First-principles data

## Li8H6O6BrCl [Pm]
DFT (PBE) results
mean Br–neighbor distance (7 nearest neighbors): 2.622 Å
mean Cl–neighbor distance (7 nearest neighbors): 2.586 Å